Simulation summary

[r²SCAN+rVV10] α-cristobalite SiO2(101) with a single-silanol density of 4.9 nm⁻², band of the O-H stretch of weakly hydrogen-bonded OH2 bonded to Y (one mode per cell) at the reacting site after the step Y-O-H* + HfCl4 → Y-O-HfCl3* + HCl (earlier: YCp3 binds at O-H and loses Cp as CpH, then H2O replaces the grafted group's Cp with OH, releasing CpH (twice)), simulation cell of 1.6 nm² (remark: one OH had gained or lost an atom beforehand, which the equation doesn't show; the product may have lower forms): ⟨d⟩ of the stretching bonds = 0.973 angstrom, k_∥ (Cartesian, interatomic, along the bond) = 45.0 eV/Å², hydrogen-bonding distance r(H···O) = 2.28 angstrom